We ran B2GP-PLYP-D3(BJ)//ωB97X-D3(BJ) on the gas-phase dissociative electron attachment e⁻ + SnMe2Br2 → SnMeBr2⁻ + CH3 (remark: not checked against measurements) and found that its thermodynamic threshold energy at 0 K is -0.39 eV.
When the gas-phase dissociative electron attachment e⁻ + Ru(CO)(CNMe) → Ru(CO)⁻ + CNMe (CNMe: methyl isocyanide) is calculated with CCSD(T)//ωB97X-D3(BJ) (remark: not checked against measurements; some of this molecule's thresholds have a large triples correction; a ground state's spin is unsure; spin-contaminated), the thermodynamic threshold energy at 0 K is 0.65 eV.